crystal	system	theory	remark	stable charge state at the VBM of amorphous ZrO$_2$ [e]	charge state of lowest formation energy at the conduction band minimum of amorphous ZrO$_2$ [e]
near-interface oxygen vacancy in a-ZrO$_2$/a-Al$_2$O$_3$	distance to interface 2 = 4.2 Å, in a-Al$_2$O$_3$, Al coordination number 3	TASK	one site in one model; shallow levels aren't counted; includes a wider rearrangement of the stack; a lower structure may be missing	2	0.00